Calculated properties

Q: What does rev-vdW-DF2 give for a Br dopant on a Te site (Br_Te) (site 1 of 3) in MoVSeTe₃ (P3m1) (1 in every 12 substituted) (remark: doubtful: the average over energy may be far from the value at the Fermi level itself, and can even change the other way)?
A: The electronic DOS in a window of about ±0.4 eV centered on the Fermi energy is 0.471 states/eV per atom.

Q: What does r2SCAN+rVV10 give for Sr₂LaIn (Fm-3m)?
A: The electronic DOS in a window of about ±0.4 eV centered on the Fermi energy is 1.435 states/eV per atom.

Q: What does PBE give for a Zn dopant on a Sn site (ZnSn) in Mg₆HgSn (P4/mmm) (1 in every 4 substituted)?
A: The electronic DOS in a window of about ±0.4 eV centered on the Fermi energy is 0.397 states/eV per atom.

Task: estimate the PBEsol result for a neutral vacancy on the Ti sublattice (VTi) (site 3 of 3) in Ti₅SnN₆ (C2/m) (24-atom supercell).
Answer: electronic DOS in a window of about ±0.4 eV centered on the Fermi energy 0.369 states/eV per atom